DFT results

BaEu3O4 in Pm-3m was studied in GGA-PBE (remark: doubtful), where its ΔH_mix relative to EuO (Fm-3m) and BaO (Fm-3m) equals 78.44 meV per atom.